Formula	Space group	Method	Result
YNiRh	No. 187	HISS	Debye temperature ΘD from the average sound velocity 289.7 K
Ti3AsN	P63/mmc	DFT-PBEsol	lowest optical phonon frequency at Γ (imaginary shown as negative) -122.9 cm-1